First-principles data

Hf₃ZnN (hafnium zinc nitride) in Cmcm; r²SCAN+rVV10; integrated solar absorptance A_sol of an optically flat surface 49 %; plasmonic figure of merit −ε′/ε″ at 1550 nm 0.43; reflectance (1550 nm) 64 %; polarised reflectance contrast ΔR at 1550 nm 35 points